DFT results

With r2SCAN, we obtain for K4OBr2 (I4/mmm) a lowest optical phonon at the zone centre (negative if imaginary) of 49.85 cm⁻¹. Calculations on Mo<sub>3</sub>S<sub>2</sub>SeTe<sub>3</sub> (No. 8) with r2SCAN+D3(BJ) (remark: without LO-TO splitting) yield a highest zone-center phonon frequency of 406 cm-1. With r2SCAN, we obtain for Al2Tl2TeSe3 (P3m1) a density of 6.783 g/cm³, a mean distance to the nearest neighbour of 2.804 Å, a lattice constant a of 3.855 Å, a lattice constant c of 15.74 Å and a mean distance from the Te site to its 3 nearest neighbours of 2.750 Å. Calculations on Sc2O3 (R-3) (on the lattice of In2O3) with DD-r2SCANH yield a calculated smallest direct gap of 6.691 eV. Measurements on unstrained Sc2O3 (cubic, Ia-3) find a band gap of 6.0 eV. Calculations on Rh2CuNi3 (Cmmm) with r2SCAN yield a formation energy of 0.1 eV/atom. With r2SCAN, we obtain for CSiVZr (No. 164) a density of 5.521 g/cm³, a mean distance to the nearest neighbour of 2.276 Å, a lattice constant a of 3.163 Å, a lattice constant c of 12.65 Å and a mean distance from the Zr site to its 3 nearest neighbours of 2.261 Å. With HSE06, we obtain for AlN<sub>4</sub>Y<sub>3</sub> (No. 160) a calculated band gap of 2.6 eV. With PBEsol, we obtain for CCoPdY<sub>2</sub> (No. 123) an elastic constant C33 of 377.2 GPa, an elastic constant C44 of 33.57 GPa, a Drude plasma energy (mean over directions) of 4.581 eV, a Drude plasma energy (in the basal plane) of 3.621 eV, a Drude plasma energy (along c) of 6.061 eV and a resistivity times mean free path, ρλ (mean over directions) of 12.86 10⁻¹⁶ Ω m². With r2SCAN, we obtain for B19 NiTi a lowest optical phonon at the zone centre (negative if imaginary) of 107.5 cm⁻¹. With HSE06, we obtain for Ce<sub>2</sub>O<sub>2</sub>S (No. 164) a volume of 19 Å³/atom. Calculations on AlH<sub>3</sub>Rb<sub>3</sub>Sb<sub>3</sub>Sc<sub>2</sub> (No. 146) with r2SCAN (remark: without LO-TO splitting) yield a highest zone-center phonon frequency of 1609 cm-1. Calculations on OsAs4 (C2221) with PBEsol (remark: doubtful) yield a mean electron effective mass of 0.52 m_e. With rMS-RPBEl, we obtain for S<sub>2</sub>SeSn<sub>2</sub>Te (No. 156) a density of states within about 0.2 eV of the Fermi level of 0.265 states/eV per atom. With HSE06, we obtain for Mo<sub>5</sub>NbW<sub>2</sub> (No. 139) a density of states within about 0.2 eV of the Fermi level of 0.403 states/eV per atom. Calculations on AlBrClI (No. 11) with HSE06+BSE yield a binding energy of the lowest direct exciton of 1.754 eV, an energy of the lowest bright exciton of 3.531 eV and a refractive index at 589 nm with excitons of 1.872. With PBEsol, we obtain for Cd4Pt2InAl (P-6m2) a density of states within about 0.2 eV of the Fermi level of 0.215 states/eV per atom, a shear modulus (Hill average) of 42.61 GPa, a Young's modulus (Hill average) of 113.5 GPa, an elastic constant C11 of 181.6 GPa, an elastic constant C12 of 109.0 GPa and an elastic constant C13 of 63.25 GPa.